Calculated properties

r²SCAN+SOC gives Si2CGe (No. 156) ((0001) in-plane biaxial strain of +2.4%, no out-of-plane cell relaxation) a D(E) averaged from about 0.2 eV below to about 0.2 eV above EF of 0.151 states/eV per atom, an average Fermi velocity of 3.960 10⁵ m/s, a ΔE vs. the undeformed cell of 13.20 meV per atom and a direction-averaged in-plane stress σip (positive for tension) of 5.626 GPa.

r²SCAN predicts that V6WO12 (R-3) has a lowest zone-center optical phonon frequency (negative if imaginary) of 160.6 cm^-1.

GGA-PBEsol gives ZrNi2Sn (No. 194) an elastic tensor component C33 of 245.7 GPa, an elastic tensor component C44 of 72.10 GPa, a ν (Hill average) of 0.308, an isotropic aggregate VP of 5.428 km/s, a shear sound speed (polycrystalline) of 2.860 km/s and a Debye temperature derived from elastic moduli of 381.3 K. In the lab, ZrNi2Sn (Heusler, Fm-3m) shows a Debye temperature of 318 K.

PET-MAD-S 1.6 (machine-learned potential) gives MgScNO (No. 123) (uniaxial strain ε = +1.2% along [001]) a ΔE vs. the undeformed cell of 1.286 meV per atom and a uniaxial stress σ (positive in tension) of 3.288 GPa.

GGA-PBEsol predicts that Hf4AuSnN2 (No. 187) has an average volume per atom of 16 Å³/atom.

PET-OMat-S (machine-learned potential) predicts that Ni5Cu (No. 123) has an average volume per atom of 11 Å³/atom.

HISS gives CuAuBi3 (No. 11) a calculated band gap Eg of 0.0 eV.

BEEF-vdW gives InGa2N2As (No. 44) a D(E) averaged from about 0.4 eV below to about 0.4 eV above EF of 0.158 states/eV per atom.

r²SCAN+SOC predicts that LaFeGe3 (No. 107) (biaxial ε∥ = -1.5%, (001) plane) has a D(E) averaged from about 0.2 eV below to about 0.2 eV above EF of 0.466 states/eV per atom, a ΔE vs. the undeformed cell of 5.377 meV per atom and a direction-averaged in-plane stress σip (positive for tension) of -3.181 GPa.

GGA-PBEsol predicts that YTi2Al9 (P-3m1) has a ΔEf of -0.4 eV/atom.

PET-MAD-S 1.6 (machine-learned potential) predicts that HfSi3C4 (P-4m2) (remark: doubtful: the cell is unstable against strain in DFT) has an incompressibility of 194 GPa.

r²SCAN gives LiNbO3-type zinc tin trioxide (No. 161) (biaxial ε∥ = +2%, (11-20) plane) a lowest zone-center optical phonon frequency (negative if imaginary) of 99.62 cm^-1, a one-third of the trace of the high-frequency dielectric tensor of 4.408 and a static refractive index n(0) averaged over directions of 2.100.

PET-OMat-S (machine-learned potential) predicts that Sc8Si3C3 (C2) has a polycrystalline shear modulus in the Voigt-Reuss-Hill approximation of 47.27 GPa, an E_Hill of 117.5 GPa, a maximum zone-centre phonon frequency ω_max of the modelled cell of 559.5 cm^-1, a ν (Hill average) of 0.243, an isotropic aggregate VP of 6.513 km/s and a shear sound speed (polycrystalline) of 3.796 km/s.

r²SCAN predicts that Be2Zn2STe3 (No. 6) has a mh* (harmonic average over directions) of 0.305 m_e.

MACE-MPA-0 (machine-learned potential) predicts that MoGeC2 (P3m1) (remark: without LO-TO splitting) has a highest phonon wavenumber at q = 0 (without LO–TO splitting) of 655 cm^-1.

BLYP predicts that Hf2BSe (No. 194) (lattice parameters set to Hf2CSe values) has a D(E) averaged from about 0.2 eV below to about 0.2 eV above EF of 0.415 states/eV per atom.